interstitial C at the coincidence interface of Al-terminated θ-CuAl2(001) with N-terminated WC-type TaN(0001), one solute atom per 1.08 nm², matched at 3:15 surface cells, rotated by 15°, TaN strained by 0.1% and -3.7% by r²SCAN (remark: not checked against measurements; an idealized interface, with no sites tried inside the TaN; the fracture surfaces are metastable; the conductor would break within itself first) → free-surface segregation energy from an interstitial site in bulk CuAl2 (negative if bound), solute on the CuAl2 fracture surface -1.09 eV